Computed values

The (11-20) surface of Ba2PtGa (R3m) (4.5 Å film) was studied in MVS, where its work function equals 2.26 eV.

LiLuNiGe (110) (No. 216) (4.3 Å slab) was studied in HLE16, where its work function equals 3.14 eV.

Within MVS, a film, in (110) orientation, of TiPd2Sn (thickness ≈ 9 Å, Fe substituted for the outermost Pd) (remark: doubtful) is found to have a work function of 4.23 eV.

A nanosheet of CuNb2Se6 (No. 12) (layer count 2) was studied in optB88-vdW, where its work function equals 5.21 eV.

Within HSE06 hybrid DFT, MgLa2Zn (110) (No. 123) (8.0 Å slab) is found to have a work function of 3.10 eV.

Pd5Zn6 (010) (No. 12) (12.8 Å slab) was studied in r²SCAN+D3(BJ), where its work function equals 4.53 eV.

Within r²SCAN+SOC, Sc2In3 (110) (No. 83) (10.0 Å slab) is found to have a work function of 3.47 eV.

Ir3RhIn4 (100) (No. 139) (11.4 Å slab) was studied in HSE06 hybrid DFT, where its work function equals 4.77 eV.

Within HSE06 hybrid DFT, the (110) surface of Pb2SSe (I41/amd) (6.4 Å film) (remark: doubtful) is found to have a work function of 4.42 eV.

Within GGA-PBEsol, Sc2AsTe (10-10) (No. 166) (11.3 Å slab) is found to have a work function of 3.60 eV.

The (110) surface of YPtGa4 (Cmcm) (8.1 Å film) was studied in GAM, where its work function equals 3.69 eV.

A film, in (100) orientation, of SrAg5In (thickness ≈ 7 Å, Au substituted for the outermost Ag) was studied in r2SCAN meta-GGA, where its work function equals 4.25 eV.

Within BEEF-vdW, a film, in (100) orientation, of Ba3Al2GeSi (thickness: approx. 11 Å, indexing: ordered cell, substitution: Zn for outermost Al) is found to have a work function of 2.93 eV.

A sheet of VSnSe4 was studied in HSE06 hybrid DFT (remark: doubtful: this k-mesh is coarse for a metal), where its work function equals 6.12 eV.

BaZn2Al (11-20) (No. 160) (6.5 Å slab) was studied in rMS-RPBEl, where its work function equals 2.96 eV.

The (100) surface of BaZnIn3 (I4mm) (7.1 Å film) was studied in HSE06 hybrid DFT, where its work function equals 3.60 eV.